Q: What does rev-vdW-DF2 give for rhombohedral Ga2V3S6 (R32)?
A: The ρ is 4.01 g/cm3, the decomposition energy ΔE_d (compound minus competing phases) is 82 meV atom⁻¹ and the D(E_F) is 0.36 per eV per atom.

Q: What does r2SCAN+rVV10 give for monoclinic In6As10O23 (Cm)?
A: The mean atomic volume is 13.8 Å3/atom.

Task: estimate the DFT-r2SCAN result for cubic ordered W0.875Mo0.125 (Im-3m).
Answer: critical strain at the ideal tensile strength 12 % and [100] ideal tensile strength 31.6 GPa

Q: What does r2SCAN+rVV10 give for monoclinic SbSe2 (C2/m)?
A: The E_form is -0.21 eV/atom.

Q: What does DFT-HSE06 give for rhombohedral MgScAlHfO6 (R3)?
A: The calculated band-gap energy is 6.78 eV.

Task: estimate the r2SCAN+rVV10 result for tetragonal Sb2SiS5 (I4mm).
Answer: ρ 3.54 g/cm3, decomposition energy ΔE_d (compound minus competing phases) 218 meV atom⁻¹ and cohesive energy (E_coh) 3.49 eV/atom

Q: What does DFT-r2SCAN give for monoclinic PrZn3GaN4 (P21/m) (without spin polarization)?
A: The ρ is 6.72 g/cm3.

Task: estimate the DFT-r2SCAN result for BaGeO2(SO4) (P-1).
Answer: calculated band-gap energy 3.28 eV

Task: estimate the r2SCAN+U+rVV10 result for monoclinic Mn2HfSi2O9 (Cm).
Answer: shear modulus 50.2 GPa and Young modulus 123 GPa

Q: What does DFT-r2SCAN give for orthorhombic Co3Pt (Pmmn)?
A: The ρ is 12.87 g/cm3, the decomposition energy ΔE_d (compound minus competing phases) is 21 meV atom⁻¹, the cohesive energy (E_coh) is 5.06 eV/atom and the D(E_F) is 0.51 per eV per atom.

Task: estimate the r2SCAN+rVV10 result for rhombohedral Y2ZrGeSe6 (R3) (without spin polarization).
Answer: ρ 5.09 g/cm3 and cohesive energy (E_coh) 5.02 eV/atom

Q: What does r2SCAN+rVV10 give for orthorhombic Y2ZrN2S2 (Cmce)?
A: The net spin moment is 0.00 μB/atom.

Task: estimate the DFT-HSE06 result for orthorhombic TeS7 (P212121).
Answer: calculated band-gap energy 2.57 eV

Task: estimate the DFT-PBEsol result for HfCo3 (R-3m).
Answer: PBEsol-calculated μ_0M_s 0.63 T

Task: estimate the r2SCAN+U result for Ni3WO6 (R3).
Answer: shear modulus 79 GPa and Young modulus 208 GPa

Q: What does DFT-r2SCAN give for SrCdAlF7 (Pnma)?
A: The net spin moment is 0.00 μB/atom.